DFT results

ZrHfS$_{3}$Se (space group Pm, No. 6); DFT-LDA (remark: without LO-TO splitting); highest zone-center phonon frequency 324 cm-1
PoGa$_{2}$S$_{4}$ (space group I4/m, No. 87), (001) biaxial strain, ε$_{∥}$ = +3.6%, ε$_{⊥}$ = 0; DFT (PBEsol) (remark: without LO-TO splitting); highest zone-center phonon frequency 390 cm-1
Au$_{3}$Sr$_{2}$Ge (space group R-3m, No. 166); hybrid DFT (HSE06) (remark: without LO-TO splitting); highest zone-center phonon frequency 144 cm-1
2H-WTe2 (space group P63/mmc), +1.6% uniaxial strain along [0001], other dimensions held; vdW-DF-cx (remark: without LO-TO splitting); highest zone-center phonon frequency 246 cm-1
aluminum vanadate (AlVO$_{4}$) (space group F-43m, No. 216), (001) biaxial strain, ε$_{∥}$ = +2%, ε$_{⊥}$ = 0; hybrid DFT (HSE06) (remark: without LO-TO splitting); highest zone-center phonon frequency 1024 cm-1
AuCs$_{2}$I (space group P4/mmm, No. 123); BEEF-vdW (remark: without LO-TO splitting); highest zone-center phonon frequency 65 cm-1
TlAlNP (space group Pmc21); PET-OMAD-S (machine-learned potential) (remark: without LO-TO splitting); highest zone-center phonon frequency 739 cm-1
PbSi$_{4}$C$_{5}$ (space group I-4, No. 82); PET-OMAD-S (machine-learned potential) (remark: without LO-TO splitting); highest zone-center phonon frequency 810 cm-1